Computed values

At the rSCAN level, a 2D form of HfSe$_{2}$ (hafnium diselenide) (bilayer, one layer rotated by 180°, Se at the hollow site) shows an ionization energy of 6.4 eV. According to PBEsol, Co2Sb2PS (space group Pm) has a density of states within about 0.4 eV of the Fermi level of 0.300 states/eV per atom.